Pd7SbAs2 (I4/mmm)
functional: r2SCAN
average volume of palladium atoms by Bader partitioning: 16.9 Å3
average volume of antimony atoms by Bader partitioning: 18.2 Å3
average volume of arsenic atoms by Bader partitioning: 14.8 Å3

TiSn (#62)
functional: r2SCAN
average volume of titanium atoms by Bader partitioning: 12.8 Å3
average volume of tin atoms by Bader partitioning: 27.5 Å3

Fr₂K₅O₂Cl₃ (#139)
functional: r2SCAN+rVV10
average volume of francium atoms by Bader partitioning: 46.1 Å3
average volume of potassium atoms by Bader partitioning: 21.4 Å3
average volume of oxygen atoms by Bader partitioning: 19.2 Å3
average volume of chlorine atoms by Bader partitioning: 39.8 Å3

Fe2Si2O7 (P21/c)
functional: r2SCAN+U
average volume of iron atoms by Bader partitioning: 9.4 Å3
average volume of silicon atoms by Bader partitioning: 2.8 Å3
average volume of oxygen atoms by Bader partitioning: 17.8 Å3

PdN₂O₂ (#166)
functional: r2SCAN+rVV10
average volume of palladium atoms by Bader partitioning: 11.8 Å3
average volume of nitrogen atoms by Bader partitioning: 14.8 Å3
average volume of oxygen atoms by Bader partitioning: 12.3 Å3

Rb₃YCl₆ (#15)
functional: r2SCAN+rVV10
average volume of rubidium atoms by Bader partitioning: 28.1 Å3
average volume of yttrium atoms by Bader partitioning: 13.8 Å3
average volume of chlorine atoms by Bader partitioning: 34.7 Å3

PrAu₂In₄ (#62)
functional: r2SCAN
average volume of praseodymium atoms by Bader partitioning: 22.4 Å3
average volume of gold atoms by Bader partitioning: 26.2 Å3
average volume of indium atoms by Bader partitioning: 21.9 Å3

NiAs-type ZrTe (P63/mmc)
functional: r2SCAN
average volume of zirconium atoms by Bader partitioning: 16.9 Å3
average volume of tellurium atoms by Bader partitioning: 31.4 Å3

Zr2Mo3Si4 (Pnma)
functional: r2SCAN
average volume of zirconium atoms by Bader partitioning: 13.8 Å3
average volume of molybdenum atoms by Bader partitioning: 15.8 Å3
average volume of silicon atoms by Bader partitioning: 16.3 Å3

Ta₄Mn₂Si₅ (#72)
functional: r2SCAN
average volume of tantalum atoms by Bader partitioning: 14.3 Å3
average volume of manganese atoms by Bader partitioning: 11.0 Å3
average volume of silicon atoms by Bader partitioning: 15.5 Å3

Sr₄LaO(BO₃)₃ (#8)
functional: r2SCAN
average volume of strontium atoms by Bader partitioning: 17.0 Å3
average volume of lanthanum atoms by Bader partitioning: 19.3 Å3
average volume of boron atoms by Bader partitioning: 1.7 Å3
average volume of oxygen atoms by Bader partitioning: 17.0 Å3

C6H7BrO4 (P21)
functional: r2SCAN+rVV10
average volume of carbon atoms by Bader partitioning: 6.8 Å3
average volume of hydrogen atoms by Bader partitioning: 6.3 Å3
average volume of oxygen atoms by Bader partitioning: 15.2 Å3
average volume of bromine atoms by Bader partitioning: 35.9 Å3

CuIn₄AlSe₈ (#111)
functional: r2SCAN+rVV10
average volume of copper atoms by Bader partitioning: 15.5 Å3
average volume of indium atoms by Bader partitioning: 21.0 Å3
average volume of aluminum atoms by Bader partitioning: 6.5 Å3
average volume of selenium atoms by Bader partitioning: 33.7 Å3

ZrAuSn₂ (#129)
functional: r2SCAN
average volume of zirconium atoms by Bader partitioning: 16.2 Å3
average volume of gold atoms by Bader partitioning: 21.6 Å3
average volume of tin atoms by Bader partitioning: 24.1 Å3

LaAu₂Al₂ (#139)
functional: r2SCAN
average volume of lanthanum atoms by Bader partitioning: 22.4 Å3
average volume of gold atoms by Bader partitioning: 32.5 Å3
average volume of aluminum atoms by Bader partitioning: 8.9 Å3

La₂BC₂ (#12)
functional: r2SCAN
average volume of lanthanum atoms by Bader partitioning: 21.4 Å3
average volume of boron atoms by Bader partitioning: 5.9 Å3
average volume of carbon atoms by Bader partitioning: 19.0 Å3

Ba₅Al₅Sb (#187)
functional: r2SCAN
average volume of barium atoms by Bader partitioning: 30.9 Å3
average volume of aluminum atoms by Bader partitioning: 28.2 Å3
average volume of antimony atoms by Bader partitioning: 60.2 Å3

HfAu (#129)
functional: r2SCAN
average volume of hafnium atoms by Bader partitioning: 16.4 Å3
average volume of gold atoms by Bader partitioning: 21.9 Å3

PuZn₂P₂ (#164)
functional: r2SCAN
average volume of plutonium atoms by Bader partitioning: 21.2 Å3
average volume of zinc atoms by Bader partitioning: 13.5 Å3
average volume of phosphorus atoms by Bader partitioning: 22.9 Å3

C₁₂H₁₁AgF₃N₃O₃S₂ (#2)
functional: r2SCAN+rVV10
average volume of fluorine atoms by Bader partitioning: 15.4 Å3

La2Rh3IrP4 (P-4m2)
functional: r2SCAN
average volume of lanthanum atoms by Bader partitioning: 19.3 Å3
average volume of rhodium atoms by Bader partitioning: 16.5 Å3
average volume of iridium atoms by Bader partitioning: 19.3 Å3
average volume of phosphorus atoms by Bader partitioning: 15.4 Å3

C₁₈H₁₂Cl₂MnN₆ (#2)
functional: r2SCAN+rVV10
average volume of manganese atoms by Bader partitioning: 12.8 Å3
average volume of carbon atoms by Bader partitioning: 9.7 Å3
average volume of nitrogen atoms by Bader partitioning: 15.0 Å3
average volume of hydrogen atoms by Bader partitioning: 6.3 Å3
average volume of chlorine atoms by Bader partitioning: 36.7 Å3

CuMg6ZnO8 (P4/mmm)
functional: r2SCAN+U
average volume of copper atoms by Bader partitioning: 8.7 Å3
average volume of magnesium atoms by Bader partitioning: 4.5 Å3
average volume of zinc atoms by Bader partitioning: 8.5 Å3
average volume of oxygen atoms by Bader partitioning: 13.2 Å3

Ba₅In₉ (#63)
functional: r2SCAN
average volume of barium atoms by Bader partitioning: 31.1 Å3
average volume of indium atoms by Bader partitioning: 35.4 Å3